DFT results

loss of one H atom from adsorbed CHCCHCHCHO to the Mo(110) surface, leaving CHCCHCHCO* and H* / harmonic transition-state theory on RPBE//rev-vdW-DF2 / log₁₀ of the forward rate constant k_f (s⁻¹) at 200 °C 11.2 / log₁₀ of the forward rate constant k_f (s⁻¹) at 300 °C 11.6 / log₁₀ of the forward rate constant k_f (s⁻¹) at 400 °C 11.8 / base-10 logarithm of the per-site reverse rate constant in s⁻¹ at 300 °C and unit coverages 5.4 / log10 of the reaction probability per gas-surface collision at 300 °C 0.0
loss of one N atom from adsorbed HCN to the Ru(0001) surface, leaving CH* and N* / harmonic transition-state theory on rev-vdW-DF2 (remark: this method missed its lab check on barriers) / log₁₀ of the forward rate constant k_f (s⁻¹) at 200 °C 6.6 / log₁₀ of the forward rate constant k_f (s⁻¹) at 300 °C 7.7 / log₁₀ of the forward rate constant k_f (s⁻¹) at 400 °C 8.5 / base-10 logarithm of the per-site reverse rate constant in s⁻¹ at 300 °C and unit coverages -1.9 / log10 of the reaction probability per gas-surface collision at 300 °C 0.0